orthorhombic BaSe₃ (No. 63) / PBEsol (remark: without LO-TO splitting) / maximum zone-center phonon frequency (no LO-TO splitting) 269 cm^-1
tetragonal Zn₂ScSi (No. 123) / PET-OMat-S (machine-learned potential) / frequency of the lowest Γ-point optical mode (negative values denote imaginary frequencies) 112.9 cm^-1
monoclinic Ga₃AlSe₄Te₂ (No. 8) / PBEsol / formation enthalpy -0.49 eV atom⁻¹
hexagonal Pt₆Ge₂Si (No. 189) / PBEsol / frequency of the lowest Γ-point optical mode (negative values denote imaginary frequencies) 51.91 cm^-1
PtAgZn2 (Fm-3m) / N12 / average DOS within approximately ±0.2 eV of the Fermi level 0.300 states/eV per atom / mean Fermi speed 11.16 10⁵ m/s / Hill-averaged shear modulus G_H 28.12 GPa / aggregate Young's modulus Y (VRH) 79.10 GPa / single-crystal elastic constant C11 146.4 GPa / single-crystal elastic constant C12 138.6 GPa
orthorhombic PbCdPAs (No. 24) / PET-OMAD-S (machine-learned potential) / compression modulus 50 GPa
tetragonal AgLaMg₂F₈ (No. 139) / PET-MAD-S 1.6 (machine-learned potential) / V/N 12.6 Å^3/atom
tetragonal PbCdLi₂O₄ (No. 121) / SevenNet-0 (machine-learned potential) (remark: doubtful: it relaxed to a cell whose proportions differ from the given one's by over 8%) / single-crystal elastic constant C44 32.53 GPa / Hill-averaged Poisson ratio 0.334 / polycrystalline longitudinal sound velocity 3.879 km/s / isotropic aggregate V_S 1.937 km/s / Debye temperature from elastic wave velocities 268.4 K